Computed values

We ran vdW-DF-C09 on TaTi2Mo9 [Immm] (remark: doubtful: it includes the strain energy of another functional's geometry) and found that its ΔE_mix vs. Immm TiMo3 and Immm TaMo3 is -2.733 meV/atom.